Calculated properties

Q: What does r²SCAN molecular dynamics give for the Sb primary knock-on atom (PKA) in GaSb [F-43m] (bonded to 4 Ga, 144-atom cell at 0 K, kicked about 3° off [-1-1-1], 3° from pointing at a bonded neighbour, on a line that passes 0.1 Å from the Ga atom 2.6 Å ahead) (remark: not checked against measurements)?
A: The threshold displacement energy (for any lasting damage) is 7.93 eV and the threshold displacement energy (for a Frenkel pair, not necessarily of the struck atom) is 7.93 eV.

Task: estimate the r²SCAN molecular dynamics result for the P primary knock-on atom (PKA) in GaP [F-43m] (bonded to 4 Ga, 144-atom cell at 0 K, kicked about 3° off [110], 33° from pointing at a bonded neighbour, on a line that passes 0.2 Å from the P atom 3.9 Å ahead) (remark: not checked against measurements).
Answer: threshold displacement energy (for any lasting damage) 15.0 eV and threshold displacement energy (for a Frenkel pair, not necessarily of the struck atom) 18.0 eV

Task: estimate the r²SCAN molecular dynamics result for the F primary knock-on atom (PKA) in AlF3 (α-AlF3 structure, bonded to 2 Al, 176-atom cell at 0 K, kicked about 3° off [10-10], 49° from pointing at a bonded neighbour, on a line that passes 0.3 Å from the F atom 5.0 Å ahead) (remark: not checked against measurements).
Answer: threshold displacement energy (for any lasting damage) 28.4 eV and threshold displacement energy (for a Frenkel pair, not necessarily of the struck atom) 28.4 eV

Q: What does r²SCAN molecular dynamics give for a recoiling Ga atom in GaN [P63mc] (wurtzite structure, bonded to 4 N, 192-atom cell at 0 K, kicked about 3° off [000-1], 69° from pointing at a bonded neighbour, on a line that passes 0.2 Å from the N atom 3.2 Å ahead) (remark: not checked against measurements)?
A: The threshold displacement energy (for any lasting damage) is 49.1 eV.

Q: What does r²SCAN molecular dynamics give for the Al primary knock-on atom (PKA) in AlAs [F-43m] (bonded to 4 As, 144-atom cell at 0 K, kicked along [0.27 -0.77 1], 48° from pointing at a bonded neighbour, on a line that passes 1.0 Å from the Al atom 3.9 Å ahead) (remark: not checked against measurements)?
A: The threshold displacement energy (for any lasting damage) is 10.4 eV and the threshold displacement energy (for a Frenkel pair, not necessarily of the struck atom) is 10.4 eV.